Calculated properties

When a free-standing (11-20) film of 10 cation layers cut from wurtzite (P63mc) GaN (with 1 H2O taken up on each face per 29 Å² cell) is calculated with r2SCAN+rVV10 (remark: not checked against measurements), the ratio of mid-film to bulk polar displacement along the bulk polar direction is 100 %, the in-plane cation–anion polar displacement magnitude δ$_∥$ at the film center is 0.640 Å and the size of the out-of-plane polar shift between the cation and anion sublattices in the middle of the film is 0.000 Å.